1. SiPBr in Ima2: GW (G₀W₀@PBE) theoretical smallest direct gap 2.314 eV
2. Sn$_{2}$SSe in R-3m, -2% biaxial strain in the (10-10) plane: PBE a-axis length 4.250 Å, lattice parameter c 20.20 Å, D$_{calc}$ 5.603 g/cm^3, average distance from each atom to its closest neighbor 2.927 Å, shortest Se nearest-neighbour distance 2.993 Å, maximum distance from Se to its first-shell neighbors 3.008 Å
3. YAH (yttrium orthoaluminate): MACE-MPA-0 (machine-learned potential) relative total energy (I4/mcm phase taken as zero) 28.67 meV atom⁻¹
4. ZnSn2GeO4 in Cm, -1.2% biaxial strain in the (100) plane: PBE maximum distance from Zn to its first-shell neighbors 2.059 Å, (100) out-of-plane strain 0.241 %
5. zirconium dioxide (ZrO$_{2}$) in Pbcn: HSE06 theoretical energy gap 6.05 eV [experimental value: ZrO2 (phase not stated): band gap 5.6 eV (nominal reported gap)]
6. Ge$_{3}$Si$_{3}$N$_{8}$ in C2, -1.5% biaxial strain in the (001) plane: PBEsol volume per atom 10.2 Å³/atom
7. CsCl-type NiMn, on the lattice of NiGa: LDA density of states within about 0.2 eV of the Fermi energy 0.895 states/eV per atom, ⟨v$_{F}$⟩ 3.119 10⁵ m/s, spin polarization near the Fermi level -50.77 %, maximum site-projected spin moment 3.206 Bohr magnetons
8. Ga4AlN5 in I-4: PBE+D3 volume per atom 11.5 Å³/atom